{"compound": "bare RuO2(110)", "system": "ordered monolayer of the alcohol C8H18O (R-OH → RO* + H*, R = octyl, H* on a surface anion), 3.4 molecules per nm², 2 per cell", "method": "BEEF-vdW on rev-vdW-DF2 geometries", "remark": "not checked against measurements; r2SCAN+rVV10's magnetism here may be an artefact; without spin, though the layer may be magnetic", "reaction energy per molecule (from the uncoated surface and the gas, negative if favourable) [eV]": -1.79}
{"compound": "oxygen vacancy near the a-SiO2/β-Ga2O3(-201) interface", "system": "6.1 Å into the β-Ga2O3 from interface 2, at a site bonded to 4 Ga", "method": "HSE06", "remark": "one site in one model; a metastable level; not converged with the cell's size; an unsure charge correction; this method missed its lab check", "transition level above valence band of β-Ga2O3 (+2/+1) [eV]": 3.51, "transition level below conduction band of β-Ga2O3 (+2/+1) [eV]": 0.68, "transition level above valence band of amorphous SiO2 (+2/+1) [eV]": 3.92, "transition level below conduction band of amorphous SiO2 (+2/+1) [eV]": 3.55}
{"compound": "cubic Y2O3", "space_group": "Ia-3", "system": "Sc on Y's site, in its lowest form at each charge", "method": "HSE06", "remark": "the supercell may bias an open shell's anisotropy; not checked against measurements", "lowest principal value of the elastic dipole (positive if it expands the crystal) (charge -1, Fermi level at the valence band top) [eV]": -6.1, "middle principal value of the elastic dipole (positive if it expands the crystal) (charge -1, Fermi level at the valence band top) [eV]": -4.2, "highest principal value of the elastic dipole (positive if it expands the crystal) (charge -1, Fermi level at the valence band top) [eV]": -1.9}
{"compound": "reaction Co(iPr-amd)2(g) + 12 HCOOH(g) → Co(s) + 4 HCN(g) + 24 CO(g) + 27 H2(g)", "system": "iPr-amd: N,N'-diisopropylacetamidinate", "method": "ωB97M(2) with measured sublimation enthalpies", "remark": "the same calculation in ωB97M-V missed its lab check", "reaction enthalpy at 298 K [eV]": 27.14}
{"compound": "amorphous InGaZnO4 with a low mass density of 5.53 g cm⁻³", "system": "O atom (bonded to 1 In and 3 Zn; 3.05 Å from the defect) at two interstitial H from a split H2 (charge 0; as one H on metal and a hydroxyl; the metals nearest to either H are Zn at 1.7 Å, Zn at 1.7 Å, Zn at 2.3 Å, Ga at 2.4 Å and Ga at 2.6 Å)", "method": "LAK on r²SCAN geometries", "remark": "such values missed their lab check; a learned potential made the glass", "quadrupole coupling C_Q of ¹⁷O [MHz]": 2.52}
{"compound": "hexagonal gallium mononitride", "system": "complex of iron substituting for gallium and germanium substituting for gallium, net spin 5 μB at charge +1 and 4 μB at charge 0", "method": "HISS", "remark": "such values missed their lab check", "emission width at 0 K (electron capture at charge +1) [eV]": 0.49, "emission width at 0 K (hole capture at charge 0) [eV]": 0.50}
{"compound": "hexagonal La2O3", "space_group": "P-3m1", "system": "Zn on La's site, charge +1, spin 1, about Cs symmetry, nucleus: Zn with 4 O at 2.00 to 2.09 Å, part of the defect, 3.34 Å from the atom with the most spin", "method": "HSE06", "remark": "a lower, rearranged state exists; the isotropic part lacks core polarization", "principal ⁶⁷Zn hyperfine value (smallest in size) [MHz]": -2.14, "principal ⁶⁷Zn hyperfine value (middle in size) [MHz]": -2.25, "principal ⁶⁷Zn hyperfine value (largest in size) [MHz]": -2.29}
{"compound": "amorphous Ga-Zn oxide (Ga:Zn = 2:1)", "system": "O atom (bonded to 3 Ga; 3.35 Å from the defect) at an O vacancy (charge +2; the missing O was bonded to 2 Ga and 1 Zn; nearest metals Zn at 2.4 Å, Ga at 2.5 Å, Ga at 2.8 Å, Ga at 2.9 Å and Zn at 3.3 Å)", "method": "LAK on r²SCAN geometries", "remark": "such values missed their lab check; a learned potential made the glass", "quadrupole coupling C_Q of ¹⁷O [MHz]": 5.00}